CdSb₂Sn, (110)-oriented film, about 14 Å thick, with Bi for the outermost Sb / vdW-DF3-opt2 / electron affinity χ: 4.44 eV